Computed values

| formula | case | theory | remark | e²Qq/h (¹⁴N) [MHz] |
|---|---|---|---|---|
| β-Si₃N₄ | (Ge_Si–V_Si) defect complex, charge -1, spin 1/2, about C1 symmetry, nucleus: N with 1 N at 1.48 Å, 1 Si at 1.76 Å and 1 Ge at 1.80 Å, part of the defect, 4.04 Å from the atom with the most spin | DD-PBE0 on HSE06 geometries | the sign means little, as η is near 1 | -6.86 |